HSE06 run on oxygen interstitial close to the SiO2/Si3N4 interface, 3.0 Å into the amorphous SiO2 from interface 1, bonded to 2 Si at charge 0, bonded to 2 Si at charge -2 (remark: one site in one model; its depth differs with its charge) finished: total spin magnetisation in charge state -1 = 1 Bohr magnetons, O–Si bond length, the shortest bond of the O atom, in charge state -1 = 1.661 Å, IAO charge of the O atom, charge state -1 = -0.55 e, largest local magnetic moment by Hirshfeld analysis, on O, charge state -1 = 0.82 Bohr magnetons
HSE06 run on V on Si's site with added H near the interface of nitrided SiO2 on the polar faces of 4H-SiC, 3.1 Å into the 4H-SiC from interface 1, the Si face, (0001), of 4H-SiC against nitrided SiO2 (remark: one site in one model) finished: total spin magnetisation in charge state +2 = 0.00 Bohr magnetons
HSE06 run on O interstitial near the interfaces of a HfO2/SiO2/Si(001) gate stack, 0.9 Å into the amorphous HfO2 from interface 2, the first interface of SiO2 with HfO2, bonded to 1 Hf + 1 O + 1 Si at charge 0, bonded to 1 Hf + 2 Si at charge -2 (remark: one site in one model) finished: total spin magnetisation in charge state 0 = 0.00 Bohr magnetons, nearest-neighbor distance of the O atom, to O, charge state 0 = 1.421 Å, IAO charge of the O atom, charge state 0 = -0.45 e
HSE06 run on interstitial O near the interface of SiO2 on Si0.75Ge0.25(001) strained to Si, 1.7 Å into the Si0.75Ge0.25 from interface 1, bonded to 3 Si at charge +2, bonded to 2 Si at charge 0 (remark: one site in one model) finished: total spin magnetisation in charge state +2 = 0.00 Bohr magnetons, O–Si bond length, the shortest bond of the O atom, in charge state +2 = 1.681 Å, IAO charge of the O atom, charge state +2 = -0.82 e
HSE06 run on interstitial H near the interface of pseudomorphic In0.5Ga0.5P on GaAs(001), 0.4 Å into the GaAs from interface 1, bonded to 1 P at charge +1, bonded to 1 Ga at charge -1 (remark: one site in one model) finished: total spin magnetisation in charge state 0 = 1 Bohr magnetons, H–P bond length, the shortest bond of the H atom, in charge state 0 = 1.470 Å, IAO charge of the H atom, charge state 0 = -0.03 e, largest local magnetic moment by Hirshfeld analysis, on In, charge state 0 = 0.27 Bohr magnetons
HSE06 run on O vacancy near the interface of a-Al2O3 on In2O3(001) in the bixbyite (Ia-3) structure, 7.2 Å into the bixbyite In2O3 from interface 2, at a site bonded to 4 In (remark: one site in one model) finished: total spin magnetisation in charge state +1 = 1 Bohr magnetons, minimum indium–indium separation across the vacancy in the +1 charge state = 3.47 Å, largest local magnetic moment by Hirshfeld analysis, on In, charge state +1 = 0.12 Bohr magnetons
HSE06 run on defect complex of an oxygen vacancy and an added hydrogen atom near the a-HfO2/a-Al2O3 heterointerface, 0.9 Å into the amorphous Al2O3 from interface 1 (remark: one site in one model; the passivant doesn't stay bonded at the defect; its depth differs with its charge) finished: total spin magnetisation in charge state +2 = 1 Bohr magnetons, H–O bond length, the shortest bond of the H atom, in charge state +2 = 0.962 Å, IAO charge of the H atom, charge state +2 = 0.37 e, largest local magnetic moment by Hirshfeld analysis, on Hf, charge state +2 = 0.44 Bohr magnetons
HSE06 run on interstitial hydrogen close to the interface of SiO2 with the (001) face of silicon (model 2), 1.3 Å into the Si from interface 1, bonded to 2 Si at charge +1, bonded to 1 Si at charge -1 (remark: one site in one model) finished: total spin magnetisation in charge state +1 = 0.00 Bohr magnetons, H–Si bond length, the shortest bond of the H atom, in charge state +1 = 1.638 Å, IAO charge of the H atom, charge state +1 = -0.12 e
RPBE-D3(0) on r2SCAN+rVV10 geometries run on one H atom on an unsupported h-BN monolayer with a 21.8° misorientation tilt boundary of five- and seven-membered rings bearing B–B bonds, the relaxed defect's two sides differ, and one is called the upper, at the transition state for passing through finished: net spin moment = 1 Bohr magnetons
HSE06 run on O interstitial near the a-Al2O3/β-Ga2O3(-201) interface, 3.1 Å into the amorphous Al2O3 from interface 1, bonded to 2 Al + 1 O at charge +2, bonded to 3 Al at charge -2 (remark: one site in one model; its depth differs with its charge) finished: total spin magnetisation in charge state -1 = 1 Bohr magnetons, O–Al bond length, the shortest bond of the O atom, in charge state -1 = 1.834 Å, IAO charge of the O atom, charge state -1 = -0.64 e, largest local magnetic moment by Hirshfeld analysis, on O, charge state -1 = 0.49 Bohr magnetons
HSE06-D3(BJ) on r2SCAN+rVV10 geometries run on single Br atom on suspended graphene containing a double vacancy, where it lands (remark: the spin state depends on the k-mesh) finished: net spin moment = 1 Bohr magnetons
HSE06 run on an O vacancy with added N near the interface of amorphous Al2O3 on ZnO(11-20), 0.5 Å into the amorphous Al2O3 from interface 1 (remark: one site in one model) finished: total spin magnetisation in charge state +3 = 2 Bohr magnetons, N–O bond length, the shortest bond of the N atom, in charge state +3 = 1.234 Å, IAO charge of the N atom, charge state +3 = -0.21 e, largest local magnetic moment by Hirshfeld analysis, on N, charge state +3 = 1.04 Bohr magnetons
r²SCAN run on extra W atom in hydrogenated amorphous silicon carbide (SiC:H) with 42% H, charge +1, mean over cells' lowest sites (remark: the glass is a bond-switching model; an electronic state is unsure) finished: net magnetic moment (spin) = 1 Bohr magnetons
HSE06 run on V_N–O complex near the Si3N4/polar GaN interface, 1.4 Å into the amorphous Si3N4 from interface 2, the N face, (000-1), of GaN against Si3N4 (remark: one site in one model) finished: total spin magnetisation in charge state 0 = 1 Bohr magnetons, O–Si bond length, the shortest bond of the O atom, in charge state 0 = 1.618 Å, IAO charge of the O atom, charge state 0 = -0.87 e, largest local magnetic moment by Hirshfeld analysis, on Si, charge state 0 = 0.51 Bohr magnetons
RPBE-D3(0) on r2SCAN+rVV10 geometries run on one O2 molecule on free-standing monolayer 1H-MoS2 with one Mo vacancy, dissociated and chemisorbed (remark: one such state, which may not be the lowest) finished: net spin moment = 2 Bohr magnetons
HSE06 run on interstitial H near the interface of GeO2 on Ge(001), 7.7 Å into the Ge from interface 2, bonded to 2 Ge at charge +1, bonded to 1 Ge at charge -1 (remark: one site in one model) finished: total spin magnetisation in charge state 0 = 1 Bohr magnetons, H–Ge bond length, the shortest bond of the H atom, in charge state 0 = 1.682 Å, IAO charge of the H atom, charge state 0 = -0.07 e, largest local magnetic moment by Hirshfeld analysis, on Ge, charge state 0 = 0.22 Bohr magnetons
r²SCAN run on interstitial Sn in a-Si:H with 10 at.% H, charge +2, mean over cells' lowest sites (remark: a learned potential made the glass) finished: net magnetic moment (spin) = 0.0 Bohr magnetons
HSE06 run on germanium interstitial (Ge_i) in the vicinity of the interface between HfO2/SiO2 and Si0.75Ge0.25(001) coherently strained to silicon, 0.3 Å into the Si0.75Ge0.25 from interface 4, the lower (001) face of Si0.75Ge0.25 against SiO2, bonded to 3 Ge + 2 Si at charge +2, bonded to 1 Ge + 1 H + 1 Si at charge -1 (remark: one site in one model) finished: total spin magnetisation in charge state +1 = 1 Bohr magnetons, Ge–Si bond length, the shortest bond of the Ge atom, in charge state +1 = 2.639 Å, IAO charge of the Ge atom, charge state +1 = 0.16 e, largest local magnetic moment by Hirshfeld analysis, on Ge, charge state +1 = 0.46 Bohr magnetons
HSE06 run on interstitial H atom near the interface of Al2SiO5 with GaN(0001), 1.8 Å into the GaN from interface 1, the Ga face, (0001), of GaN against Al2SiO5, bonded to 1 N at charge +1, bonded to 1 Ga at charge -1 (remark: one site in one model; the H stays a proton, with its electrons on the stack's own atoms) finished: total spin magnetisation in charge state 0 = 1 Bohr magnetons, H–N bond length, the shortest bond of the H atom, in charge state 0 = 1.053 Å, IAO charge of the H atom, charge state 0 = 0.21 e, largest local magnetic moment by Hirshfeld analysis, on Ga, charge state 0 = 0.32 Bohr magnetons
HSE06 run on oxygen interstitial close to the amorphous Al2O3/amorphous InGaZn4O7 interface, 0.1 Å into the amorphous Al2O3 from interface 1, bonded to 2 O at charge +2, bonded to 2 Al + 3 Zn at charge -2 (remark: one site in one model; its depth differs with its charge) finished: total spin magnetisation in charge state +1 = 1 Bohr magnetons, nearest-neighbor distance of the O atom, to O, charge state +1 = 1.306 Å, IAO charge of the O atom, charge state +1 = -0.40 e, largest local magnetic moment by Hirshfeld analysis, on O, charge state +1 = 0.48 Bohr magnetons
HSE06 run on Ru on B's site in free-standing monolayer h-BN (remark: such sites, shapes and spins missed their lab check) finished: total spin moment, charge state -1 = 0.0 Bohr magnetons, nearest-neighbour Ru–N distance in charge state -1 = 1.93 Å, Bader charge on Ru (q = -1) = 0.75 e
HSE06 run on vacant C site near the interface of Al2O3 on 4H-SiC(0001), 5.9 Å into the 4H-SiC from interface 2, the C face, (000-1), of 4H-SiC against Al2O3, at a site bonded to 4 Si (remark: one site in one model) finished: total spin magnetisation in charge state -2 = 0.00 Bohr magnetons, minimum silicon–silicon separation across the vacancy in the -2 charge state = 2.46 Å
HSE06 run on chlorine interstitial close to the amorphous Al2O3/amorphous InGaZnO4 interface, 0.9 Å into the amorphous InGaZnO4 from interface 1, bonded to 1 Ga + 1 Zn at charge +1, bonded to 1 Ga + 1 Zn at charge -1 (remark: one site in one model; the defect moves or rebonds away from this site) finished: total spin magnetisation in charge state 0 = 1 Bohr magnetons, Cl–Ga bond length, the shortest bond of the Cl atom, in charge state 0 = 2.167 Å, IAO charge of the Cl atom, charge state 0 = -0.22 e, largest local magnetic moment by Hirshfeld analysis, on O, charge state 0 = 0.68 Bohr magnetons
HSE06 run on oxygen vacancy near the SiO2/Ge(001) interface, 0.4 Å into the Ge from interface 2, at a site bonded to 2 Ge (remark: one site in one model) finished: total spin magnetisation in charge state -1 = 1 Bohr magnetons, minimum germanium–germanium separation across the vacancy in the -1 charge state = 3.76 Å, largest local magnetic moment by Hirshfeld analysis, on Ge, charge state -1 = 0.43 Bohr magnetons